EAM (force field) predicts that Pd$_5$Ag$_2$Cu (space group I4/mmm, no. 139) has an elastic constant C44 of 64.19 GPa, a Poisson's ratio (Hill average) of 0.379, a longitudinal speed of sound in a polycrystal of 4.465 km/s, a transverse speed of sound in a polycrystal of 1.974 km/s and an elastic Debye temperature of 269.4 K.
PET-MAD-S 1.6 (machine-learned potential) gives ScHfN$_2$ (space group R$\bar{3}$m, no. 166) an elastic constant C44 of 176.1 GPa, a Poisson's ratio (Hill average) of 0.202, a longitudinal speed of sound in a polycrystal of 6.960 km/s, a transverse speed of sound in a polycrystal of 4.252 km/s and an elastic Debye temperature of 619.4 K.
PET-OMat-S (machine-learned potential) predicts that NbIrIn (space group P$\bar{6}$2m, no. 189) has an elastic constant C44 of 66.56 GPa, a Poisson's ratio (Hill average) of 0.333, a longitudinal speed of sound in a polycrystal of 4.647 km/s, a transverse speed of sound in a polycrystal of 2.325 km/s and an elastic Debye temperature of 298.6 K.
SevenNet-l3i5 (machine-learned potential) predicts that ZrCuGeSi (space group P4/nmm, no. 129) has an elastic constant C44 of 59.79 GPa, a Poisson's ratio (Hill average) of 0.316, a longitudinal speed of sound in a polycrystal of 5.380 km/s, a transverse speed of sound in a polycrystal of 2.791 km/s and an elastic Debye temperature of 368.0 K.
PBEsol predicts that Nb$_4$Ru$_3$Mo$_2$ (space group P$\bar{3}$m1, no. 164) has an elastic constant C44 of 96.30 GPa, a Poisson's ratio (Hill average) of 0.334, a longitudinal speed of sound in a polycrystal of 6.006 km/s, a transverse speed of sound in a polycrystal of 2.998 km/s and an elastic Debye temperature of 400.4 K.
PET-OMat-S (machine-learned potential) predicts that AgMg$_2$GaS$_4$ (space group I$\bar{4}$2m, no. 121) has an elastic constant C44 of 26.78 GPa, a Poisson's ratio (Hill average) of 0.351, a longitudinal speed of sound in a polycrystal of 5.010 km/s, a transverse speed of sound in a polycrystal of 2.399 km/s and an elastic Debye temperature of 284.1 K.
MACE-MPA-0 (machine-learned potential) gives CdSn$_2$Se$_3$ (space group P$\bar{3}$m1, no. 164) an elastic constant C44 of 21.96 GPa, a Poisson's ratio (Hill average) of 0.346, a longitudinal speed of sound in a polycrystal of 3.433 km/s, a transverse speed of sound in a polycrystal of 1.665 km/s and an elastic Debye temperature of 187.1 K.
PET-OMAD-S (machine-learned potential) gives wurtzite BeO (space group P63mc) an elastic constant C44 of 121.8 GPa, a Poisson's ratio (Hill average) of 0.222, a longitudinal speed of sound in a polycrystal of 11.52 km/s, a transverse speed of sound in a polycrystal of 6.889 km/s and an elastic Debye temperature of 1193 K. Experimentally, BeO (P63mc) has a C44 of 153 GPa (bromellite, 298 K), a Poisson's ratio of 0.25 (ceramic, rough typical value), a longitudinal speed of sound of 11636 m/s (ceramic, 99.5% pure, density 2.86 g/cm3, goniometric acoustic velocity), a transverse speed of sound of 7.41 km/s (298 K) and a Debye temperature of 1173 K.